Crystal & System & Method & Remark & Arrhenius activation energy E$_{a}$ with the adsorbed state as initial state, T = 250 °C [eV] & log10 of the first-order pre-exponential factor for reaction of the adsorbed species in s⁻¹ at 250 °C & Base-10 logarithm of the unimolecular rate constant from the adsorbed state in s⁻¹ at 250 °C & log10 of the reaction probability at 250 °C \\
\hline
amorphous SiO$_{2}$ film surface with an areal OH density of 4.1/nm² & reaction O-[C3H9Si]* + Ru(EtCp)2 → O-Ru(EtCp)* + [C3H9Si]EtCp (Ru(EtCp)2 = bis(ethylcyclopentadienyl)ruthenium) at a full inhibitor layer of hexamethyldisilazane (bound by SiMe3(NHSiMe3) + H* → SiC3H9* + SiC3H11N; 2.8 per nm²), supercell area 1.45 nm², p$_{gas}$ = 10 Pa & transition-state theory on r²SCAN+rVV10 & not checked against measurements; from a constrained structure, not a true saddle; one patch of a glass that a learned potential made; the slab has a lower form; with estimated vibrations & 4.21 & 11.1 & -29.5 & -42.9 \\